Calculations on As incorporated on the Ga sublattice (site 1 of 2) in hexagonal Ga2S3 (on 1 of 12 sublattice sites) with HSE06 yield a calculated widest gap near the Fermi level of 2.490 eV and a calculated gap between filled and empty levels of 2.490 eV. When undoped Ga2S3 (α) is measured, the optical gap is 3.42 eV (77 K).
With LDA, we obtain for Hg3Cd2S2Te3(11-20) (#160) (t_film = 8.8 Å) (remark: doubtful: it includes the strain energy of another functional's geometry) a surface energy of 0.26 J/m².
With r2SCAN, we obtain for DyRbO2(11-20) (#166) (t_film = 3.5 Å) a surface energy of 0.69 J/m².
With r2SCAN, we obtain for the neutral Cd vacancy (site 2 of 5) in ZnCd5S3Se3 (#8) (24 atoms per supercell) (remark: doubtful: the moment doesn't fit the electron count, so bands are partly filled on this k-mesh) a net spin moment of the cell of 1.56 μB and a largest spin moment on one atom of 0.298 μB.
Calculations on a 2D form of CoCl3 (#148) (thickness of 3 layers) with rev-vdW-DF2 yield a hole mass (harmonic mean over directions) of 2.798 m_e.
Calculations on In3AsSb2(0 1 0) (#12) (t_film = 8.9 Å) with optB88-vdW yield a work function of 4.42 eV.
Calculations on Al2Ca3Ge4(0 1 0) (#12) (t_film = 6.1 Å) with PBEsol yield a surface energy of 0.99 J/m².
Calculations on Ni2NdP2(1 0 0) (#139) (t_film = 3.9 Å) with PBEsol+U+SOC yield a density of states within about 0.2 eV of the Fermi level of 0.617 states/eV per atom, a largest spin moment on one atom of 2.932 μB and a largest orbital moment on one atom, in size of 1.398 μB.